{"formula": "wurtzite GaN", "case": "Pt interstitial (Pt_i), in its lowest form at each charge", "xc": "HSE06", "remark": "not checked against measurements", "minimum principal component of the elastic dipole tensor for q = 0 (positive = expansive) [eV]": 24.7, "intermediate eigenvalue of the elastic dipole tensor in charge state 0 (positive for lattice expansion) [eV]": 25.2, "P1 in the 0 charge state (elastic dipole principal values ordered P1 ≥ P2 ≥ P3, positive for dilatation of the crystal) [eV]": 35.0}
{"formula": "rutile GeO2", "sg": "P42/mnm", "case": "N interstitial (N_i), in the lowest form on its migration path", "xc": "r²SCAN", "remark": "not checked against measurements", "lowest principal value of the defect elastic dipole, q = +1, Fermi energy at the valence-band maximum (expansion positive) [eV]": 3.5, "intermediate principal component of the defect elastic dipole in charge state +1, Fermi energy at the valence-band maximum, positive for a defect that expands the host [eV]": 20.9, "elastic dipole tensor, max. principal value (q = +1, EF at VBM, > 0 for expansion) [eV]": 34.1}
{"formula": "β-Ga2O3", "sg": "C2/m", "case": "N–F defect pair (N_O–F_O), in its lowest form at each charge", "xc": "HSE06", "remark": "the pair may not be bound; not checked against measurements", "lowest principal value of the defect elastic dipole, q = +2, Fermi energy at the valence-band maximum (expansion positive) [eV]": -4.5, "intermediate principal component of the defect elastic dipole in charge state +2, Fermi energy at the valence-band maximum, positive for a defect that expands the host [eV]": 9.0, "elastic dipole tensor, max. principal value (q = +2, EF at VBM, > 0 for expansion) [eV]": 10.9}
{"formula": "HfO2", "sg": "Pca21", "case": "vacancy of O next to a vacancy of O, in its lowest form at each charge", "xc": "r²SCAN", "remark": "not checked against measurements", "minimum principal component of the elastic dipole tensor for q = 0 (positive = expansive) [eV]": -10.1, "intermediate eigenvalue of the elastic dipole tensor in charge state 0 (positive for lattice expansion) [eV]": -4.6, "P1 in the 0 charge state (elastic dipole principal values ordered P1 ≥ P2 ≥ P3, positive for dilatation of the crystal) [eV]": -3.2}
{"formula": "theta-Al2Cu", "sg": "I4/mcm", "case": "Cu-site Pt (Pt_Cu)", "xc": "RPBE", "remark": "not checked against measurements", "algebraically smallest eigenvalue of Pij, the elastic dipole tensor (positive if the crystal expands) [eV]": 2.4, "middle principal value of the elastic dipole tensor Pij (positive = expands the crystal) [eV]": 2.4, "P1 (elastic dipole principal values ordered P1 ≥ P2 ≥ P3, positive for dilatation of the crystal) [eV]": 3.8}
{"formula": "β-Si3N4", "case": "Si-site Pd (Pd_Si), in its lowest form at each charge", "xc": "DD-r2SCAN", "remark": "the spin is unsure; the supercell may bias an open shell's anisotropy; not checked against measurements", "minimum principal component of the elastic dipole tensor for q = 0 (positive = expansive) [eV]": 4.2, "intermediate eigenvalue of the elastic dipole tensor in charge state 0 (positive for lattice expansion) [eV]": 14.7, "P1 in the 0 charge state (elastic dipole principal values ordered P1 ≥ P2 ≥ P3, positive for dilatation of the crystal) [eV]": 19.9}
{"formula": "m-ZrO2", "case": "H–Al defect pair (H_i–Al_Zr), in its lowest form at each charge", "xc": "DD-r2SCAN", "remark": "not checked against measurements", "minimum principal component of the elastic dipole tensor for q = 0 (positive = expansive) [eV]": -12.2, "intermediate eigenvalue of the elastic dipole tensor in charge state 0 (positive for lattice expansion) [eV]": -3.9, "P1 in the 0 charge state (elastic dipole principal values ordered P1 ≥ P2 ≥ P3, positive for dilatation of the crystal) [eV]": 2.3}
{"formula": "wurtzite ZnO", "sg": "P63mc", "case": "F–Cu defect pair (F_O–Cu_Zn), in its lowest form at each charge", "xc": "DD-r2SCAN", "remark": "not checked against measurements", "minimum principal component of the elastic dipole tensor for q = 0 (positive = expansive) [eV]": 3.6, "intermediate eigenvalue of the elastic dipole tensor in charge state 0 (positive for lattice expansion) [eV]": 5.8, "P1 in the 0 charge state (elastic dipole principal values ordered P1 ≥ P2 ≥ P3, positive for dilatation of the crystal) [eV]": 6.1}
{"formula": "α-Al2O3", "sg": "R-3c", "case": "F–C defect pair (F_O–C_Al), in its lowest form at each charge", "xc": "r²SCAN", "remark": "not checked against measurements", "minimum principal component of the elastic dipole tensor for q = 0 (positive = expansive) [eV]": -1.6, "intermediate eigenvalue of the elastic dipole tensor in charge state 0 (positive for lattice expansion) [eV]": -0.6, "P1 in the 0 charge state (elastic dipole principal values ordered P1 ≥ P2 ≥ P3, positive for dilatation of the crystal) [eV]": 6.4}
{"formula": "A-La2O3", "case": "La-site C (C_La), in its lowest form at each charge", "xc": "DD-r2SCAN", "remark": "the same atoms are lower as another defect; the supercell may bias an open shell's anisotropy; not checked against measurements", "lowest principal value of the defect elastic dipole, q = -3, Fermi energy at the valence-band maximum (expansion positive) [eV]": 14.0, "intermediate principal component of the defect elastic dipole in charge state -3, Fermi energy at the valence-band maximum, positive for a defect that expands the host [eV]": 18.8, "elastic dipole tensor, max. principal value (q = -3, EF at VBM, > 0 for expansion) [eV]": 23.4}
{"formula": "cubic Y2O3", "sg": "Ia-3", "case": "F on O's site next to F on O's site, in its lowest form at each charge", "xc": "HSE06", "remark": "not checked against measurements", "minimum principal component of the elastic dipole tensor for q = 0 (positive = expansive) [eV]": 3.8, "intermediate eigenvalue of the elastic dipole tensor in charge state 0 (positive for lattice expansion) [eV]": 5.4, "P1 in the 0 charge state (elastic dipole principal values ordered P1 ≥ P2 ≥ P3, positive for dilatation of the crystal) [eV]": 6.4}
{"formula": "bromellite (BeO)", "case": "oxygen–beryllium divacancy (V_O–V_Be), in its lowest form at each charge", "xc": "r²SCAN", "remark": "not checked against measurements", "lowest principal value of the defect elastic dipole, q = -1, Fermi energy at the valence-band maximum (expansion positive) [eV]": -0.9, "intermediate principal component of the defect elastic dipole in charge state -1, Fermi energy at the valence-band maximum, positive for a defect that expands the host [eV]": 5.8, "elastic dipole tensor, max. principal value (q = -1, EF at VBM, > 0 for expansion) [eV]": 6.1}
{"formula": "zinc-blende BN", "case": "boron-site copper, lowest-energy structure taken separately for each charge", "xc": "DD-r2SCAN", "remark": "not checked against measurements", "minimum principal component of the elastic dipole tensor for q = 0 (positive = expansive) [eV]": 17.8, "intermediate eigenvalue of the elastic dipole tensor in charge state 0 (positive for lattice expansion) [eV]": 18.8, "P1 in the 0 charge state (elastic dipole principal values ordered P1 ≥ P2 ≥ P3, positive for dilatation of the crystal) [eV]": 30.0}
{"formula": "InGaZnO4", "sg": "P2/m", "case": "W on In's site next to a vacancy of In, with its cations ordered, in its lowest form at each charge", "xc": "r²SCAN", "remark": "the supercell may bias an open shell's anisotropy; not checked against measurements", "lowest principal value of the defect elastic dipole, q = -1, Fermi energy at the valence-band maximum (expansion positive) [eV]": -6.7, "intermediate principal component of the defect elastic dipole in charge state -1, Fermi energy at the valence-band maximum, positive for a defect that expands the host [eV]": -5.9, "elastic dipole tensor, max. principal value (q = -1, EF at VBM, > 0 for expansion) [eV]": -0.5}
{"formula": "w-AlN", "case": "Al-site Zr (Zr_Al), in its lowest form at each charge", "xc": "r²SCAN", "remark": "not checked against measurements", "lowest principal value of the defect elastic dipole, q = -1, Fermi energy at the valence-band maximum (expansion positive) [eV]": 3.5, "intermediate principal component of the defect elastic dipole in charge state -1, Fermi energy at the valence-band maximum, positive for a defect that expands the host [eV]": 21.0, "elastic dipole tensor, max. principal value (q = -1, EF at VBM, > 0 for expansion) [eV]": 21.0}
{"formula": "diamond cubic Si", "sg": "Fd-3m", "case": "Al–Al defect pair (Al_Si–Al_Si), in its lowest form at each charge", "xc": "HSE06", "minimum principal component of the elastic dipole tensor for q = 0 (positive = expansive) [eV]": -0.9, "intermediate eigenvalue of the elastic dipole tensor in charge state 0 (positive for lattice expansion) [eV]": 11.7, "P1 in the 0 charge state (elastic dipole principal values ordered P1 ≥ P2 ≥ P3, positive for dilatation of the crystal) [eV]": 11.7}
{"formula": "4H-SiC", "case": "Si-site W (W_Si), in its lowest form at each charge", "xc": "HSE06", "remark": "not checked against measurements", "minimum principal component of the elastic dipole tensor for q = 0 (positive = expansive) [eV]": 7.5, "intermediate eigenvalue of the elastic dipole tensor in charge state 0 (positive for lattice expansion) [eV]": 13.2, "P1 in the 0 charge state (elastic dipole principal values ordered P1 ≥ P2 ≥ P3, positive for dilatation of the crystal) [eV]": 13.2}
{"formula": "anatase (TiO2)", "case": "Ti-site Mg (Mg_Ti), in its lowest form at each charge", "xc": "DD-r2SCAN", "remark": "not checked against measurements", "lowest principal value of the defect elastic dipole, q = -2, Fermi energy at the valence-band maximum (expansion positive) [eV]": 1.1, "intermediate principal component of the defect elastic dipole in charge state -2, Fermi energy at the valence-band maximum, positive for a defect that expands the host [eV]": 8.6, "elastic dipole tensor, max. principal value (q = -2, EF at VBM, > 0 for expansion) [eV]": 8.6}
{"formula": "α-Ti", "sg": "P63/mmc", "case": "Pt on Ti's site", "xc": "r²SCAN", "remark": "the same calculation in PBEsol missed its lab check", "algebraically smallest eigenvalue of Pij, the elastic dipole tensor (positive if the crystal expands) [eV]": -3.7, "middle principal value of the elastic dipole tensor Pij (positive = expands the crystal) [eV]": -3.7, "P1 (elastic dipole principal values ordered P1 ≥ P2 ≥ P3, positive for dilatation of the crystal) [eV]": -3.4}
{"formula": "zinc-blende GaAs", "sg": "F-43m", "case": "interstitial Ti, in the lowest form on its migration path", "xc": "HSE06", "remark": "the same calculation in r2SCAN missed its lab check", "lowest principal value of the defect elastic dipole, q = +2, Fermi energy at the valence-band maximum (expansion positive) [eV]": 6.9, "intermediate principal component of the defect elastic dipole in charge state +2, Fermi energy at the valence-band maximum, positive for a defect that expands the host [eV]": 6.9, "elastic dipole tensor, max. principal value (q = +2, EF at VBM, > 0 for expansion) [eV]": 7.8}
{"formula": "C", "sg": "Fd-3m", "case": "interstitial Ge, in the lowest form on its migration path", "xc": "HSE06", "remark": "a rival form or path lies close; the same calculation in r2SCAN missed its lab check", "lowest principal value of the defect elastic dipole, q = +2, Fermi energy at the valence-band maximum (expansion positive) [eV]": 42.5, "intermediate principal component of the defect elastic dipole in charge state +2, Fermi energy at the valence-band maximum, positive for a defect that expands the host [eV]": 54.4, "elastic dipole tensor, max. principal value (q = +2, EF at VBM, > 0 for expansion) [eV]": 85.7}
{"formula": "theta-TaN", "case": "vacancy–Ga defect pair (V_Ta–Ga_Ta), in the lowest form on its migration path", "xc": "RPBE", "remark": "a rival form or path lies close; not checked against measurements", "algebraically smallest eigenvalue of Pij, the elastic dipole tensor (positive if the crystal expands) [eV]": -18.4, "middle principal value of the elastic dipole tensor Pij (positive = expands the crystal) [eV]": -3.0, "P1 (elastic dipole principal values ordered P1 ≥ P2 ≥ P3, positive for dilatation of the crystal) [eV]": 2.7}
{"formula": "NiSi2", "sg": "Fm-3m", "case": "vacancy–B defect pair (V_Si–B_Si), in the lowest form on its migration path", "xc": "PBEsol", "remark": "not checked against measurements", "algebraically smallest eigenvalue of Pij, the elastic dipole tensor (positive if the crystal expands) [eV]": -21.4, "middle principal value of the elastic dipole tensor Pij (positive = expands the crystal) [eV]": -20.9, "P1 (elastic dipole principal values ordered P1 ≥ P2 ≥ P3, positive for dilatation of the crystal) [eV]": -20.1}
{"formula": "α-quartz SiO2", "sg": "P3221", "case": "P on Si's site next to interstitial O, in its lowest form at each charge", "xc": "r²SCAN", "remark": "the supercell may bias an open shell's anisotropy; not checked against measurements", "minimum principal component of the elastic dipole tensor for q = 0 (positive = expansive) [eV]": 0.3, "intermediate eigenvalue of the elastic dipole tensor in charge state 0 (positive for lattice expansion) [eV]": 1.5, "P1 in the 0 charge state (elastic dipole principal values ordered P1 ≥ P2 ≥ P3, positive for dilatation of the crystal) [eV]": 3.1}
{"formula": "MnP-type NiSi", "sg": "Pnma", "case": "Pd on Ni's site", "xc": "RPBE", "remark": "not checked against measurements", "algebraically smallest eigenvalue of Pij, the elastic dipole tensor (positive if the crystal expands) [eV]": 5.7, "middle principal value of the elastic dipole tensor Pij (positive = expands the crystal) [eV]": 5.9, "P1 (elastic dipole principal values ordered P1 ≥ P2 ≥ P3, positive for dilatation of the crystal) [eV]": 6.6}
{"formula": "cubic In2O3", "case": "Fe interstitial (Fe_i), in the lowest form on its migration path", "xc": "r²SCAN", "remark": "the supercell may bias an open shell's anisotropy; not checked against measurements", "lowest principal value of the defect elastic dipole, q = +3, Fermi energy at the valence-band maximum (expansion positive) [eV]": 10.0, "intermediate principal component of the defect elastic dipole in charge state +3, Fermi energy at the valence-band maximum, positive for a defect that expands the host [eV]": 10.0, "elastic dipole tensor, max. principal value (q = +3, EF at VBM, > 0 for expansion) [eV]": 17.2}
{"formula": "diamond-cubic Ge", "case": "Mn interstitial (Mn_i), in its lowest form at each charge", "xc": "DD-r2SCAN", "lowest principal value of the defect elastic dipole, q = +1, Fermi energy at the valence-band maximum (expansion positive) [eV]": 4.1, "intermediate principal component of the defect elastic dipole in charge state +1, Fermi energy at the valence-band maximum, positive for a defect that expands the host [eV]": 6.5, "elastic dipole tensor, max. principal value (q = +1, EF at VBM, > 0 for expansion) [eV]": 6.5}
{"formula": "zinc-blende Si0.5Ge0.5", "case": "Si-site Mn (Mn_Si), an ordered alloy, in its lowest form at each charge", "xc": "DD-r2SCAN", "remark": "not checked against measurements", "lowest principal value of the defect elastic dipole, q = -1, Fermi energy at the valence-band maximum (expansion positive) [eV]": -1.3, "intermediate principal component of the defect elastic dipole in charge state -1, Fermi energy at the valence-band maximum, positive for a defect that expands the host [eV]": 5.4, "elastic dipole tensor, max. principal value (q = -1, EF at VBM, > 0 for expansion) [eV]": 5.4}
{"formula": "zircon-type ZrSiO4", "case": "H–vacancy defect pair (H_i–V_Zr), in its lowest form at each charge", "xc": "r²SCAN", "remark": "not checked against measurements", "lowest principal value of the defect elastic dipole, q = -3, Fermi energy at the valence-band maximum (expansion positive) [eV]": 8.9, "intermediate principal component of the defect elastic dipole in charge state -3, Fermi energy at the valence-band maximum, positive for a defect that expands the host [eV]": 10.9, "elastic dipole tensor, max. principal value (q = -3, EF at VBM, > 0 for expansion) [eV]": 20.7}
{"formula": "cubic Sc2O3", "case": "Sc-site Al (Al_Sc), in its lowest form at each charge", "xc": "r²SCAN", "remark": "not checked against measurements", "minimum principal component of the elastic dipole tensor for q = 0 (positive = expansive) [eV]": -9.9, "intermediate eigenvalue of the elastic dipole tensor in charge state 0 (positive for lattice expansion) [eV]": -9.9, "P1 in the 0 charge state (elastic dipole principal values ordered P1 ≥ P2 ≥ P3, positive for dilatation of the crystal) [eV]": -8.7}